DFT results

According to r²SCAN+rVV10, trigonal ordered SnS₀.₅Se₀.₅Te (P3m1, No. 156) has a bulk modulus of 30 GPa. According to MACE-MPA-0 (machine-learned potential), CsHSe (P21/m) (remark: doubtful: it relaxed to a cell whose proportions differ from the given one's by over 8%) has a bulk modulus of 12 GPa.